First-principles data

NbFe4B2 (space group Cmmm) by DFT-PBEsol => E_f -0.40 eV/atom